Simulation summary

formula; space group; system; theory; remark; equilibrium activation energy of diffusion by Nb vacancies, from its most stable site (Nb-rich) [eV]; equilibrium activation energy of diffusion by Nb vacancies, from its most stable site (N-rich) [eV]
Nb4N3; I4/mmm; aluminum impurity atoms dissolved, rich limits from the elemental reference phases or the onset of spontaneous vacancy formation, neglecting secondary compound phases; RPBE on r2SCAN geometries; the same calculation in r2SCAN missed its lab check; 4.50; 3.13